Calculated properties

Crystal; Space group; System; Functional; Remark; Surface energy [J/m2]; observed
ordered GeTe0.5S0.5(11-20); R3m; -; r²SCAN+rVV10; -; 0.38; -
TlO(OH); Pnma; (100) surface; r2SCAN; -; 0.48; -
Pt3Ge2(130); Cmcm; -; r2SCAN; -; 1.03; -
CaAl2Si2; I4/mmm; (114) surface; r2SCAN; -; 0.59; -
CdZn2O3(101); Cc; -; r2SCAN; -; 1.03; -
NbW7Se16(0001); P-6m2; -; r²SCAN+rVV10; -; 0.21; -
monoclinic Li2CO3(10-2); -; -; r²SCAN+rVV10; -; 0.46; -
ZnIn2SiN4(110); I-42m; -; r2SCAN; -; 1.84; -
BaNiTeO6(11-21); P312; no spin; r2SCAN; -; 1.29; -
InTe2(001); Cmcm; -; r²SCAN+rVV10; -; 0.36; -
Hf2AlC MAX phase(0001); -; -; r2SCAN; -; 2.07; -
NaInSe2(102); I-42d; -; r²SCAN+rVV10; -; 0.51; -
Sc3Al5O12(100); Ia-3d; -; r2SCAN; -; 1.82; -
V3C(010); Cmcm; -; r2SCAN; -; 2.60; -
Ba2Sc2O5(210); Pbam; -; r²SCAN+rVV10; -; 1.12; -
Ni5InAl2; Cmmm; (130) surface, no spin; r2SCAN; -; 1.78; -
KGd(CO3)2; C2/c; (110) surface; r2SCAN; -; 0.53; -
body-centered cubic Zr(321); -; -; r2SCAN; perhaps lowered by a distortion; 1.51; Zr (α (hcp), P63/mmc): mean surface energy = 1.9 J/m²
MgIn2GeN4(110); Pmn21; -; r²SCAN+rVV10; -; 1.73; -
Cs4BaI6(11-20); R-3c; -; r²SCAN+rVV10; -; 0.16; -
bcc Ba(110); -; -; r²SCAN+rVV10; -; 0.41; -
Y2GeAs(010); Cmcm; -; r²SCAN+rVV10; -; 1.01; -
Ir4Al13(31-1); C2/m; -; r2SCAN; perhaps lowered by a distortion; 1.44; -
Ru7B3(30-31); P63mc; -; PBEsol; -; 3.08; -